Simulation summary

Q: What does PBE0-D3(BJ)//ωB97X-D3(BJ) give for the reaction AlF2Br(g) + e⁻ → AlF2(g) + Br⁻(g) (remark: not checked against measurements)?
A: The thermochemical onset at 0 K is 0.91 eV.

Q: What does PBE0-D3(BJ)//ωB97X-D3(BJ) give for the gas-phase dissociative electron attachment e⁻ + MoF5(SMe) → MoF4(SMe)⁻ + F (remark: not checked against measurements)?
A: The thermochemical onset at 0 K is 0.33 eV.

Task: estimate the transition-state theory on optB88-vdW//r2SCAN+rVV10 result for the reaction Ru(tmm)(CO)3 → Ru(tmm)(CO)2* + CO* (Ru(tmm)(CO)3 = tricarbonyl(trimethylenemethane)ruthenium) at a full inhibitor layer of aniline (bound by aniline → C6H6N* + ½ H2; 1.9 per nm²) on clean (0001) surface of ruthenium (at a gas pressure of 10 Pa, in a 1.57 nm² simulation cell) (remark: not checked against measurements; with estimated vibrations).
Answer: Arrhenius activation energy referenced to the adsorbed state at 250 °C 0.17 eV, decadic logarithm of the rate coefficient in s⁻¹ for reaction out of the adsorbed state at 250 °C 11.4, decadic logarithm of the reverse reaction rate constant, k in s⁻¹, at 250 °C 9.7 and log10 of the forward rate per site in s⁻¹ at 250 °C, ignoring the reverse reaction 4.2

Task: estimate the optB88-vdW//r2SCAN+rVV10 result for the reaction Si-H* + Hf(MeCp)2Me2 → Si-Me* + HfH(MeCp)2Me (Hf(MeCp)2Me2 = dimethylbis(methylcyclopentadienyl)hafnium) on Si(100)-(2×1), with one H on each dimer atom (1.18 nm² cell) (remark: not checked against measurements).
Answer: reaction energy before product desorption, relative to the separated reactants -0.84 eV, reaction energy to the fully separated products, referenced to the separated reactants -0.18 eV and energy cost of desorbing the volatile by-product 0.67 eV

Task: estimate the ωB97X-D3(BJ) result for the transition state of the gas-phase abstraction reaction between IrH(CO)4 and OH to give Ir(CO)4 and H2O (S = 1/2 pathway).
Answer: r(Ir–H) for the bond being broken 1.63 angstrom, Mayer bond order of the breaking Ir–H bond 0.69, length of the forming O–H bond 1.96 angstrom and forming-bond O-H Mayer BO 0.05

Q: What does r2SCAN+rVV10 give for the etch step HCl(g) → Cl (on 2 Hf) + H (on 1 O) (HCl splitting its H-Cl bond, starting over Hf and O) on bare monoclinic HfO2(001) (1.06 nm² cell) (remark: the surface is metastable, as it has a lower form)?
A: The ΔZPE of reaction (separated reactants → product) is 0.14 eV.

Task: estimate the harmonic transition-state theory on RPBE//rev-vdW-DF2 result for CH2CH* → CH2* + CH* on Si-terminated PtSi(011) (b < a < c) (remark: the surface itself rearranges).
Answer: log10 of the backward rate constant in site⁻¹ s⁻¹ at 300 °C and unit coverages 6.1

Task: estimate the DLPNO-CCSD(T)/CBS//B3LYP-D4 plus ωB97M-V/SMD solvation with no outer waters result for the ligand substitution [Au(H2O)2]⁺ + C6H4N3⁻ → [Au(C6H4N3)(H2O)] + H2O in aqueous solution (ligand, in any protonation state: benzotriazole) (remark: the same calculation in ωB97M-V/SMD missed its lab check; the method's mean absolute error on like measurements is 9.5 log units).
Answer: log stability constant (log₁₀ K) at 25 °C 20.1

Q: What does ωB97M-V//r2SCAN+rVV10 give for O2 adsorbed at the bare (110) facet of In0.5Ga0.5As (associative (non-dissociative) adsorption at 0.69 nm⁻²) (remark: the same calculation in r2SCAN+rVV10 missed its lab check; the alloy is an ordered stand-in; a bond of the surface opens)?
A: The adsorption energy, negative when adsorption is favourable is -1.18 eV.

Q: What does ωB97M-V//ωB97X-D3(BJ) give for gaseous InH(OH2) (name: aquahydridoindium)?
A: The In 5p weight in the hole orbital created by vertical ionization is 34 %, the H 1s weight in the hole orbital created by vertical ionization is 32 %, the In 5s weight in the hole orbital created by vertical ionization is 29 % and the hole-orbital RMS radius (vertical ionisation) is 1.9 angstrom.

Task: estimate the HSE06//r2SCAN+rVV10 result for the initially bare anatase TiO2(101) surface at an adsorbed HBr coverage of 7.8 nm⁻² (lateral cell area of 1.16 nm²) (remark: a rebuilt layer, which a real surface needn't reach).
Answer: vacuum level shift relative to the unmodified surface, referenced to the electrostatic potential deep in the slab 1.13 eV

Task: estimate the RPBE result for a 4-atom Ni cluster on Al(111) (lowest form found, unreacted with the surface) (remark: the same calculation in r2SCAN+rVV10 missed its lab check; a larger cell may hold a lower, longer shape; rests on an intact structure that is metastable against reacting with the surface).
Answer: Eb = [n E_adatom/slab − E_cluster/slab − (n − 1) E_slab]/n 0.27 eV, energy required to detach a single atom from the cluster onto the bare surface as an isolated adatom 0.25 eV, E_form per atom (vs. bulk metal) 0.21 eV, cluster binding energy per atom with respect to atoms in vacuum (> 0 if bound) 3.93 eV and E_frag (2 + 2 atoms, fragments adsorbed) 0.46 eV